H-covered 4H-SiC(0001) surface with steps one bilayer high, reaction AlCH3(g) + H* → AlH(CH3)* (insertion in a surface bond) at a surface C atom at a step's edge, A = 2.62 nm² per surface cell by transition-state theory on RPBE//r2SCAN+rVV10 (remark: not checked against measurements; a barrierless path may exist) -> log10 r (r in s⁻¹ per free site), from the gas phase at 1 Torr and 1100 °C -1.3, log10 r (r in s⁻¹ per free site), from the gas phase at 1 Torr and 1350 °C -0.5, log10 r (r in s⁻¹ per free site), from the gas phase at 1 Torr and 1600 °C 0.2
α-cristobalite SiO2(101) with 4.9 single silanols per nm², reaction O-Zr(C5H5)(NMe2)2* + H2 → O-ZrH(C5H5)(NMe2)* + HNMe2 (co-reactant's ligand exchange; following O-H* + ZrCp(NMe2)3 → O-Zr(C5H5)(NMe2)2* + HNMe2; the grafted Zr is bonded to one O of the surface), 1.63 nm² cell by transition-state theory on RPBE//r2SCAN+rVV10 (remark: r2SCAN+rVV10 missed its lab check on barriers) -> log10 of the barrier-crossing rate in s⁻¹ per vacant site from the gas phase at 100 °C and 1 Torr -14.5, log10 of the barrier-crossing rate in s⁻¹ per vacant site from the gas phase at 200 °C and 1 Torr -10.5, log10 of the barrier-crossing rate in s⁻¹ per vacant site from the gas phase at 300 °C and 1 Torr -7.9, log10 of the barrier-crossing rate in s⁻¹ per vacant site from the gas phase at 400 °C and 1 Torr -6.1